hybrid DFT (HSE06) run on YGeTaO6 (space group P312) finished: calculated min. direct gap = 5.207 eV, harmonic mean of the directional hole effective masses = 2.019 m_e, median of the energy distribution of optical transitions = 10.81 eV